First-principles data

We ran HSE on Rb2Zn2OSe2 (space group C2/m) and found that its density is 4.601 g/cm³, its mean distance to the nearest neighbour is 2.380 Å, its lattice constant a is 12.38 Å, its lattice constant b is 4.100 Å, its lattice constant c is 7.899 Å and its β of the conventional cell is 121.1 °.
We ran GGA-PBEsol on Li2Mg (space group Cmcm) and found that its density is 1.044 g/cm³, its mean distance to the nearest neighbour is 2.929 Å, its lattice constant a is 4.882 Å, its lattice constant b is 10.13 Å, its lattice constant c is 4.910 Å and its mean distance from the Mg site to its 14 nearest neighbours is 3.173 Å.
We ran GGA-PBEsol on Pd3In (space group Pmm2) and found that its density is 11.44 g/cm³, its mean distance to the nearest neighbour is 2.735 Å, its lattice constant a is 3.059 Å, its lattice constant b is 4.489 Å, its lattice constant c is 4.588 Å and its mean distance from the In site to its 12 nearest neighbours is 2.831 Å.
We ran GGA-PBEsol on CsSnCl2Br (space group Cm) and found that its density is 3.730 g/cm³, its mean distance to the nearest neighbour is 2.895 Å, its lattice constant a is 7.816 Å, its lattice constant b is 7.815 Å, its lattice constant c is 5.872 Å and its β of the conventional cell is 92.46 °.
When TiW3 (space group Cmcm) is calculated with r²SCAN, the density is 15.76 g/cm³, the mean distance to the nearest neighbour is 2.726 Å, the lattice constant a is 6.332 Å, the lattice constant b is 8.909 Å, the lattice constant c is 4.479 Å and the mean distance from the W site to its first shell of neighbours is 2.906 Å.
When Sr4SSe3 (space group Pmmm) is calculated with r²SCAN, the density is 4.279 g/cm³, the mean distance to the nearest neighbour is 3.088 Å, the lattice constant a is 4.394 Å, the lattice constant b is 6.221 Å, the lattice constant c is 8.795 Å and the mean distance from the Sr site to its 6 nearest neighbours is 3.109 Å.
When In2S3 (space group R-3) is calculated with r²SCAN, the density is 4.681 g/cm³, the mean distance to the nearest neighbour is 2.588 Å, the lattice constant a is 6.561 Å, the lattice constant c is 18.60 Å and the mean distance from the In site to its 6 nearest neighbours is 2.639 Å. In experiments on In2S3 (I41/amd), the density is 4.63 g/cm³.
When Hf2ZrMoSi2 (space group Fmm2) is calculated with r²SCAN, the density is 9.489 g/cm³, the mean distance to the nearest neighbour is 2.672 Å, the lattice constant a is 5.182 Å, the lattice constant b is 8.872 Å, the lattice constant c is 9.140 Å and the mean distance from the Mo site to its 15 nearest neighbours is 3.105 Å.